With r2SCAN, we obtain for a (110) slab of monoclinic Pd$_{5}$Ge (C2/m) (Pd termination above Pd and Pd) a γ$_{surf}$ of 1.45 J/m2.

With r2SCAN, we obtain for the (100) surface of Au2AgAl (P4/mmm) (ending in half a plane of Au over AgAl) a γ$_{surf}$ of 1.08 J/m2.

Calculations on a (110) slab of Ni-diopside (CaNiSi$_{2}$O$_{6}$) (O termination above Ni) with r2SCAN+U yield a γ$_{surf}$ of 1.07 J/m2.

With r2SCAN, we obtain for a (100) slab of orthorhombic PuMoB$_{4}$ (Pbam) (B termination above PuMoB$_{2}$) a γ$_{surf}$ of 2.98 J/m2.

Calculations on a (101) slab of tetragonal SrS$_{3}$ (strontium trisulfide) (P$\bar{4}$2$_{1}$m) (S termination above Sr) with r2SCAN yield a γ$_{surf}$ of 0.38 J/m2.

Calculations on a (010) slab of orthorhombic ordered GeSe$_{0.75}$S$_{0.25}$ (Pmn2$_{1}$) (Ge$_{2}$Se$_{2}$ termination above Ge$_{2}$SeS) with r2SCAN yield a γ$_{surf}$ of 0.17 J/m2.

Calculations on a (010) slab of orthorhombic HfZr$_{2}$NiRh$_{2}$Al$_{3}$ (Amm2) (Zr termination above Rh) with r2SCAN yield a γ$_{surf}$ of 2.17 J/m2.

With r2SCAN+rVV10, we obtain for a (001) slab of orthorhombic BaS$_{3}$ (barium trisulfide) (P2$_{1}$2$_{1}$2) (S termination above S and BaS) a γ$_{surf}$ of 0.48 J/m2.